First-principles data

FeIr3Ni2 (P3m1); PET-OMat-S (machine-learned potential) (remark: without LO-TO splitting); ω_max(Γ): 304 1/cm